1. wurtzite GaN [P63mc], Au on Ga's site, charge +1, spin 3/2, about C3v symmetry, nucleus: Ga with 4 N at 1.93 to 1.95 Å, 3.24 Å from the atom with the most spin, mean of 6 alike: PBEsol on HSE06 geometries (remark: the isotropic part lacks core polarization) isotropic ⁶⁹Ga hyperfine coupling a -12.5 MHz, axial ⁶⁹Ga hyperfine coupling b (A∥ = a + 2b) -1.01 MHz